Calculated properties

InAu$_6$Cu (space group P4/mmm) by r2SCAN => states at Fermi level with spin-orbit coupling 0.32 per eV per atom
Y$_2$SiBr$_2$ (space group R-3m) by r2SCAN+rVV10 shifted to the HSE06 gap => refractive index at 589 nm (across c) 1.69, refractive index at 589 nm (along c) 3.16
Ir$_5$RuW$_2$ (space group Amm2) by r2SCAN => wavelength (dip in reflectance) 610 nm, reflectance (dip in reflectance) 56 %
Os$_2$ZnSr$_6$O$_{12}$ (space group C2/m) by r2SCAN => field gradient Vzz (Zn) -5.28 ×10²¹ V/m², field gradient's asymmetry (Zn) 0.06, quadrupole coupling size (Zn) 15.6 MHz, highest NQR line (Zn) 4.67 MHz